First-principles data

LAK on r2SCAN geometries gives a Ga atom (bonded to 4 O and 1 H; to 4 O without the defect; 1.85 Å from the defect) at interstitial H (charge -1; as H on metal; nearest metals In at 1.8 Å, Ga at 1.9 Å, In at 2.8 Å, In at 3.0 Å and In at 3.2 Å) in non-crystalline In–Ga–Zn oxide with [In]:[Ga]:[Zn] = 3:1:1 (remark: such values missed their lab check; a learned potential made the glass; usually not the lowest form at this charge) a quadrupole coupling C_Q of ⁷¹Ga of -11.3 MHz.

RPBE//rev-vdW-DF2 predicts that CHCHCO* dissociation to CCHCO* + H* at the (0001) surface of cobalt (remark: not checked against measurements) has a reaction energy (each species adsorbed separately) of 0.10 eV.

CCSD(T)//ωB97X-D3(BJ) predicts that the gas-phase dissociation GaCl(OH2) → GaCl + H2O (remark: not checked against measurements) has a bond dissociation energy at 0 K of 0.26 eV.

RPBE ΔSCF on r2SCAN+rVV10 geometries gives a surface W atom (bonded to 10 W, and to O and C of the adsorbate; level with the adsorbate-free surface's top heavy atom) beside reacted CoCp(CO)2 (split into C6H5CoO (on W) and CO (on W)) on clean W(110) (coverage 0.88 × 10¹⁴ cm⁻²) (remark: its lab check passed, but had no case like this; other products may be lower) a core-level W 4f7/2 binding energy (from the Fermi level, calibrated to one measured line) of 31.47 eV and a core-level W 4f7/2 binding-energy shift (relative to the substrate's own line) of 0.08 eV.

optB88-vdW//r2SCAN+rVV10 gives tetrakis(ethylmethylamido)hafnium adsorbed on a full inhibitor layer of acetylacetone (enol) (bound by Hacac → C5H7O2* + ½ H2; 2.5 per nm²) on clean Ru(0001) (in-plane cell area 1.57 nm²) (remark: not checked against measurements) a molecular adsorption energy (negative if bound) of -1.42 eV.

HSE06 ΔSCF on r2SCAN+rVV10 geometries gives a surface O atom (bonded to H and Si; donating an H bond to O; 1.9 Å below the adsorbate-free surface's top heavy atom) beside reacted iPrOH (split into C3H7O (on Si) and H (on O)) on amorphous SiO<sub>2</sub> after drying, with 1.4 free OH/nm² and exposed, strained Si centers (coverage 0.69 × 10¹⁴ cm⁻²) (remark: its lab check passed, but had no case like this; one small patch, and a learned potential made the glass; the surface is metastable, as it has a lower form; other products may be lower) a core-level O 1s binding energy (from the vacuum level of the adsorbate-free surface, calibrated to one measured line) of 537.80 eV and a core-level O 1s binding-energy shift (relative to the substrate's own line) of -0.36 eV.

r2SCAN+rVV10 gives Ta in place of Ti at the 180° domain wall on (100) in tetragonal PbTiO3 (with a and b clamped to SrTiO3, charge +1, defect at (0.5, 0.5, 0.5) of the non-polar parent's cell, one defect per 65 Å² of wall, wall moving held flat) (remark: not checked against measurements) a barrier for the same area of wall without the defect of 0.317 eV.

r2SCAN+rVV10 with HSE06 band edges + a hydrogenic model with r2SCAN's band mass predicts that a substitutional Ge impurity at the Sb site (GeSb) in InSb (dopant-favourable growth limit, (Δμ_Ge, Δμ_Sb) = (0, -0.41) eV with respect to the elements) (remark: an unsure finite-size correction; not checked against measurements) has a formation energy with Fermi level at valence band top (charge 0) of 0.65 eV.

CCSD(T)//ωB97X-D3(BJ) predicts that the gas-phase dissociative ionization e⁻ + LaH(vinyl)2 → La(vinyl)2⁺ + H + 2 e⁻ (remark: not checked against measurements) has a thermochemical threshold energy at 0 K of 7.77 eV.

PBE0-D3(BJ) predicts that the gas-phase reaction SbMe3 + H2O → SbMe2(OH) + CH4 (remark: not checked against measurements) has a reaction enthalpy at 298 K of -38.6 kJ/mol and a reaction entropy at 298 K and 1 bar of 1 J/(mol K).

detailed balance with unit sticking on optB88-vdW//rev-vdW-DF2 gives Si<sub>2</sub>H<sub>6</sub> on Si-terminated tetragonal WSi<sub>2</sub>(112) (remark: the same calculation in rev-vdW-DF2 missed its lab check on binding energies) a log10 of the desorption rate constant in s⁻¹ (200 °C) of 10.6, a log10 of the desorption rate constant in s⁻¹ (300 °C) of 11.3 and a log10 of the desorption rate constant in s⁻¹ (400 °C) of 11.8.

HSE06 on r2SCAN geometries gives an H atom (of a hydroxyl; nearest O at 0.969 and 2.11 Å; its O has Zn at 1.98 Å (which has 5 O), Ga at 2.11 Å (5 O), Ga at 2.18 Å (5 O)) at interstitial H (charge +1; as a hydroxyl; nearest metals Ga at 2.4 Å, Zn at 2.4 Å, Ga at 2.6 Å, Ga at 3.1 Å and Ga at 3.2 Å) in amorphous gallium zinc oxide with an atomic Ga:Zn ratio of 5:1 (remark: such values missed their lab check, which had only other elements; a learned potential made the glass) a quadrupole coupling C_Q of ²H of 0.289 MHz and a field-gradient asymmetry η of 0.04.

RPBE ΔSCF on r2SCAN+rVV10 geometries gives a B atom (bonded to 4 H and B; 1.9 Å above the adsorbate-free surface's top heavy atom) of intact adsorbed B2H6 on Mo(110)-(2×1) with 0.5 ML of O in threefold hollow sites (coverage 0.89 × 10¹⁴ cm⁻²) (remark: its lab check passed, but had no case like this; at best metastable, as a reacted form is lower) a core-level B 1s binding energy (from the Fermi level, calibrated to one measured line) of 190.27 eV.

ωB97M-V/SMD//B3LYP-D4 gives transition state 3 in the aqueous-phase Si–O scission of the SiO<sub>2</sub> model cluster Si(OSiH<sub>3</sub>)<sub>3</sub>-OH by NH<sub>3</sub> (3 further explicit waters, etchant at 1 mol/L, associative path; at this point: 3 H transfers) a Si-O Wiberg bond order (bond to the leaving group) of 0.52, an intrinsic atomic orbital charge on the central Si of 1.78 e and an intrinsic atomic orbital charge on the leaving O of -0.85 e.

PBE0-D3(BJ)//ωB97X-D3(BJ) predicts that gaseous PF3 (name: phosphorus trifluoride) (remark: not checked against measurements; the ion is at best metastable) has an adiabatic electron affinity of -0.21 eV and an anion vertical detachment energy of 2.51 eV.

harmonic transition-state theory on optB88-vdW//rev-vdW-DF2 gives loss of one F atom from adsorbed MoF<sub>2</sub> to the surface, forming MoF* and F*, on Si-terminated Mo<sub>3</sub>Si(110) (remark: the same calculation in rev-vdW-DF2 missed its lab check on barriers) a log10 of the forward rate constant in s⁻¹ (200 °C) of 11.6, a log10 of the forward rate constant in s⁻¹ (300 °C) of 11.8, a log10 of the forward rate constant in s⁻¹ (400 °C) of 11.9 and a log10 of the backward rate constant in s⁻¹ (300 °C, per site at unit coverages) of 7.5.